{"compound": "Mn2Fe5GaN8", "space_group": "Cm, no. 8", "method": "r²SCAN", "density [g/cm3]": 5.36, "E_compound − E_competing phases [meV per atom]": 68, "cohesive energy (E_coh) [eV/atom]": 4.69, "DOS at EF [per eV per atom]": 0.19}
{"compound": "LaHfSbO5", "space_group": "Pca21, no. 29", "method": "r2SCAN+rVV10", "density [g/cm3]": 7.33, "E_compound − E_competing phases [meV per atom]": 97, "cohesive energy (E_coh) [eV/atom]": 6.54}